DFT results

According to transition-state theory on r2SCAN+rVV10 (no better than guessing on published processes), the initial uptake of (2,4-dimethylpentadienyl)(ethylcyclopentadienyl)ruthenium after the inhibitor trimethoxy(propyl)silane (100 Pa; a full layer wherever it stays) on bare Ru(0001) vs. methylated amorphous SiO$_2$ standing in for SiOCH, σ(Si-CH$_3$) = 2.8 nm⁻², σ(OH) = 1.4 nm⁻² (precursor at 10 Pa) (remark: this method missed its lab check on sticking probabilities; first steps on ideal surfaces, not a film's selectivity; one patch of a glass that a learned potential made; the slab may have a lower form; this approach missed its lab check on selectivity; uptake on Ru(0001) may be too high; uptake on SiOCH may be too low) has a log10[uptake rate on Ru(0001) / uptake rate on SiOCH] at 250 °C of -3.8 and a log10[uptake rate on Ru(0001) / uptake rate on SiOCH] at 350 °C of -3.7.